Calculated properties

When a sheet of Hf3TaSSe7 [Cm] (2 layers) is calculated with PBE+D3(BJ), the average distance from each atom to its closest neighbor is 2.585 Å, the z_max − z_min of the atomic positions is 9.330 Å and the average interlayer spacing is 6.072 Å.
When rhombohedral ScInAl2O6 [R3, No. 146] is calculated with HSE06, the theoretical electronic band gap is 5.26 eV.
When Bi4Se3S2Te [Cm] is calculated with PBE (remark: doubtful: it includes the strain energy of another functional's geometry), the energy of mixing ΔE_mix (reference states: Bi4Se5Te and Bi4S5Te, both in space group C2/m) is 2.410 meV atom⁻¹.
We ran PBE on rhombohedral CoNiSi4(11-20) surface [R-3m, No. 166] (t_film = 5.6 Å) and found that its electron work function is 5.00 eV.
We ran revPBE on orthorhombic TiPdSi2(010) surface [Pmc21, No. 26] (t_film = 9.5 Å) (remark: doubtful: it includes the strain energy of another functional's geometry) and found that its surface formation energy is 1.18 J m⁻².
We ran revPBE on a neutral Li interstitial in rock-salt BaS [Fm-3m] (32-atom cell) (remark: doubtful) and found that its net spin magnetic moment per cell is 0.247 μ_B and its largest single-site spin moment (m_max) is 0.002 μ_B.
When an aluminum-for-silicon substitution (next to 3 Si and 1 Sn) in trigonal Si3Ge2Sn [P3m1, No. 156] (1-in-12 replacement) is calculated with PBEsol (remark: doubtful), the substitution energy is 0.00 eV.
We ran PET-OMAD-S (machine-learned potential) on a neutral niobium vacancy defect in a sheet of NbWS4 (36 atoms per supercell, pure elements as reference) and found that its E_f is 7.29 eV.
We ran HSE06@PBE on the (100) surface of CdBiS2Br [C2/m] (6.6 Å film) and found that its CBM depth below vacuum is 3.90 eV.
When trigonal PdTeSe(11-20) surface [P3m1, No. 156] (t_film = 9.7 Å) is calculated with PBEsol, the average distance from each atom to its closest neighbor is 2.505 Å, the film thickness measured between the outermost atomic centers is 7.447 Å and the shortest interatomic distance is 2.441 Å.
When a neutral Zr vacancy in ZrTi2N3 [P-3m1] (24-atom cell) is calculated with PBEsol, the N(E) within ~0.4 eV of E_F is 0.366 states/eV per atom.
When orthorhombic ordered Cd0.75Zn0.25Te0.75Se0.25 [Amm2, No. 38] is calculated with PET-OMAD-S+D3(BJ) (machine-learned potential), the formation energy per atom is -0.33 eV per atom.
When a neutral oxygen vacancy defect in tetragonal ordered Mg0.5Zn0.5O [P-4m2, No. 115] (calculated in a cell of 32 atoms) is calculated with PBE, the theoretical largest energy gap near the Fermi level is 2.171 eV and the theoretical E_gap (HOMO-LUMO) is 2.171 eV. As measured, Mg0.5Zn0.5O (alloy) has a band gap of 4.5 eV (film, metastable solid solution).
When a silicon-for-boron substitution in a sheet of boron nitride (1-in-16 replacement) is calculated with LDA (remark: doubtful), the CBM depth below vacuum is 3.47 eV.
We ran PBE on orthorhombic ordered Zr0.5Ti0.5Si(100) surface [Pmn21, No. 31] (t_film = 7.4 Å) and found that its electron work function is 3.72 eV.
When a neutral osmium vacancy defect in cubic Ta2VOs [Fm-3m, No. 225] (32 atoms per supercell, pure elements as reference) is calculated with PW91 (remark: doubtful: it includes the strain energy of another functional's geometry), the E_f is 4.37 eV.